Calculated properties

When the (112) antiphase boundary in ZnS [F$\bar{4}$3m] (after in-plane rigid-body translation from the ideal structure, average of two inequivalent boundaries) is calculated with PBEsol on r2SCAN geometries (remark: not checked against measurements; the two boundaries charge each other, so it depends on their spacing), the fault energy is 2395 mJ/m².